First-principles data

1. the gas-phase reaction SiH2(NEt2)2 → SiH2(NEt2) + NEt2: a collision-limit estimate on ωB97M-V//PBE0-D3(BJ) (remark: not checked against measurements) upper-limit estimate of log10(k_∞ / s⁻¹) at T = 200 °C -22.2, upper-limit estimate of log10(k_∞ / s⁻¹) at T = 300 °C -14.7, upper-limit estimate of log10(k_∞ / s⁻¹) at T = 400 °C -9.4
2. gas-phase reaction IrCp(CO)(NMe3) → IrCp(CO) + NMe3: a collision-limit estimate on ωB97M-V//PBE0-D3(BJ) (remark: not checked against measurements; a ground state's spin is unsure) upper-limit estimate of log10(k_∞ / s⁻¹) at T = 200 °C 1.7, upper-limit estimate of log10(k_∞ / s⁻¹) at T = 300 °C 4.8, upper-limit estimate of log10(k_∞ / s⁻¹) at T = 400 °C 7.0
3. gas-phase reaction Te(SiH3)Cl → TeCl + SiH3: a collision-limit estimate on PBE0-D3(BJ) (remark: not checked against measurements; spin-orbit coupling is treated only roughly) upper-limit estimate of log10(k_∞ / s⁻¹) at T = 200 °C -9.7, upper-limit estimate of log10(k_∞ / s⁻¹) at T = 300 °C -5.1, upper-limit estimate of log10(k_∞ / s⁻¹) at T = 400 °C -1.8
4. the gas-phase reaction [InH2(vinyl)]2 → 2 InH2(vinyl): a collision-limit estimate on CCSD(T)//PBE0-D3(BJ) (remark: not checked against measurements) upper-limit estimate of log10(k_∞ / s⁻¹) at T = 200 °C 9.2, upper-limit estimate of log10(k_∞ / s⁻¹) at T = 300 °C 11.0, upper-limit estimate of log10(k_∞ / s⁻¹) at T = 400 °C 12.2
5. gas-phase reaction TiF4(OH2) → TiF4 + H2O: a collision-limit estimate on CCSD(T)//PBE0-D3(BJ) (remark: not checked against measurements) upper-limit estimate of log10(k_∞ / s⁻¹) at T = 200 °C 10.6, upper-limit estimate of log10(k_∞ / s⁻¹) at T = 300 °C 11.5, upper-limit estimate of log10(k_∞ / s⁻¹) at T = 400 °C 12.2
6. the gas-phase reaction InCpCl2 → InCl2 + Cp: a collision-limit estimate on CCSD(T)//PBE0-D3(BJ) (remark: not checked against measurements) upper-limit estimate of log10(k_∞ / s⁻¹) at T = 200 °C -4.7, upper-limit estimate of log10(k_∞ / s⁻¹) at T = 300 °C -0.5, upper-limit estimate of log10(k_∞ / s⁻¹) at T = 400 °C 2.5
7. gas-phase reaction Co(SiH3)(CO)4 → Co(SiH3)(CO)3 + CO: a collision-limit estimate on r2SCAN-D4//PBE0-D3(BJ) (remark: not checked against measurements) upper-limit estimate of log10(k_∞ / s⁻¹) at T = 200 °C -0.4, upper-limit estimate of log10(k_∞ / s⁻¹) at T = 300 °C 2.9, upper-limit estimate of log10(k_∞ / s⁻¹) at T = 400 °C 5.1
8. the gas-phase reaction BF3(NMe3) → BF3 + NMe3: a collision-limit estimate on ωB97M(2)//PBE0-D3(BJ) (remark: not checked against measurements) upper-limit estimate of log10(k_∞ / s⁻¹) at T = 200 °C 5.4, upper-limit estimate of log10(k_∞ / s⁻¹) at T = 300 °C 7.7, upper-limit estimate of log10(k_∞ / s⁻¹) at T = 400 °C 9.3
9. gas-phase reaction BBr3(py) → BBr3 + pyridine, py: pyridine: a collision-limit estimate on ωB97M-V//PBE0-D3(BJ) (remark: not checked against measurements) upper-limit estimate of log10(k_∞ / s⁻¹) at T = 200 °C 5.3, upper-limit estimate of log10(k_∞ / s⁻¹) at T = 300 °C 7.6, upper-limit estimate of log10(k_∞ / s⁻¹) at T = 400 °C 9.3
10. the gas-phase reaction Ti(NH2)2(NMe2)2 → Ti(NH2)(NMe2)2 + NH2: a collision-limit estimate on CCSD(T)//PBE0-D3(BJ) (remark: not checked against measurements) upper-limit estimate of log10(k_∞ / s⁻¹) at T = 200 °C -23.3, upper-limit estimate of log10(k_∞ / s⁻¹) at T = 300 °C -16.1, upper-limit estimate of log10(k_∞ / s⁻¹) at T = 400 °C -11.0
11. gas-phase reaction BCl2(acac) → BCl2 + acac, acac: acetylacetonato: a collision-limit estimate on PBE0-D3(BJ) (remark: not checked against measurements) upper-limit estimate of log10(k_∞ / s⁻¹) at T = 200 °C -39.5, upper-limit estimate of log10(k_∞ / s⁻¹) at T = 300 °C -28.9, upper-limit estimate of log10(k_∞ / s⁻¹) at T = 400 °C -21.5
12. gas-phase reaction [Ti(NCO)4]2 → 2 Ti(NCO)4: a collision-limit estimate on ωB97M(2)//PBE0-D3(BJ) (remark: not checked against measurements) upper-limit estimate of log10(k_∞ / s⁻¹) at T = 200 °C 11.4, upper-limit estimate of log10(k_∞ / s⁻¹) at T = 300 °C 12.7